First-principles data

## GaRbTe2 (I4/mcm)
r2SCAN+rVV10 results
net magnetic moment μ: 0.00 μB/atom

## B3BiO6 (R3)
HSE results
net magnetic moment μ: 0.00 μB/atom

## OS2Y2 (P21/c)
r²SCAN results
net magnetic moment μ: 0.00 μB/atom

## Ga2RuU (Cmcm)
r²SCAN results
net magnetic moment μ: 0.54 μB/atom

## AlTh2 (I4/mcm)
r²SCAN results
net magnetic moment μ: 0.00 μB/atom

## CCr2N (P-6m2)
GGA-PBEsol results
net magnetic moment μ: 0.00 μB/atom

## IrSnZr (P-62m)
r2SCAN+rVV10 results
net magnetic moment μ: 0.00 μB/atom

## TiMoB4 (P6/mmm)
GGA-PBEsol results
net magnetic moment μ: 0.00 μB/atom